Computed values

[r2SCAN] Cd2HgS3 (space group Cmc21), (100) surface, 18.6 Å film: CBM depth below vacuum = 4.66 eV
[HISS] Li2S (space group Pnma), (010) surface, 5.6 Å film: CBM depth below vacuum = 1.77 eV
[MS1] yttrium bismuth oxide YBiO3 (space group R-3), (0001)-oriented surface, 14.8 Å thick film: CBM depth below vacuum = 3.20 eV
[r2SCAN] barium tin oxide BaSn2O3 (space group C2/c), (1 1 0)-oriented surface, 5.0 Å thick film: CBM depth below vacuum = 2.66 eV
[HSE12] ZnAlSbTe (11-20) surface (space group R3m), 6.5 Å thick film: CBM depth below vacuum = 4.25 eV
[HSE12s+SOC] In4GaP4Sb (1 0 0) surface (space group Imm2), 6.3 Å thick film: CBM depth below vacuum = 4.55 eV
[PBEsol] zirconium tin oxide ZrSnO4 (space group C2/c), (1 1 0)-oriented surface, 9.2 Å thick film: CBM depth below vacuum = 3.41 eV
[N12-SX] nickel tantalum oxide NiTaO4 (space group I41md), (1 1 0)-oriented surface, 4.6 Å thick film: CBM depth below vacuum = 5.72 eV